First-principles data

With r²SCAN, we obtain for Ir8W in I4/mmm a Drude plasma frequency of 5.64 eV, a root-mean-square Fermi velocity of 5.02 ×10⁵ m/s, a bulk resistivity × electron mean free path of 8.67 ×10⁻¹⁶ Ω m², a minimum plasma energy ħω_p of 5.49 eV, a largest intraband plasma frequency of 5.94 eV and a ρλ along the most favorable axis of 7.59 ×10⁻¹⁶ Ω m².
Calculations on PdTi2Sb in P4/mmm with r²SCAN yield a Drude plasma frequency of 1.33 eV, a root-mean-square Fermi velocity of 2.00 ×10⁵ m/s, a bulk resistivity × electron mean free path of 65.2 ×10⁻¹⁶ Ω m², a minimum plasma energy ħω_p of 0.98 eV, a largest intraband plasma frequency of 1.48 eV and a ρλ along the most favorable axis of 54.0 ×10⁻¹⁶ Ω m².